Computed values

Q: What does PBEsol on HSE06 geometries give for the Sc_Si–O_C center in 4H-carborundum (4H polytype, charge 0, spin 1/2, on the hexagonal site of C and the quasi-cubic site of Si, about C1 symmetry, nucleus: Si with 3 C at 1.86 to 1.87 Å, with the most spin) (remark: the isotropic part lacks core polarization)?
A: The Si-29 contact hyperfine constant is -286 MHz and the anisotropic ²⁹Si hyperfine constant b (A∥ = a + 2b) is -52.9 MHz.

Task: estimate the HSE06 hybrid DFT result for the Ga_Si–Au_Si center in elemental silicon (charge 0, spin 1, about C3v symmetry, nucleus: Si with 4 Si at 2.36 to 2.37 Å, 5.82 Å from the atom with the most spin, mean of 3 alike) (remark: the ground state is unsure; the isotropic part lacks core polarization).
Answer: Si-29 contact hyperfine constant -5.74 MHz and anisotropic ²⁹Si hyperfine constant b (A∥ = a + 2b) -1.44 MHz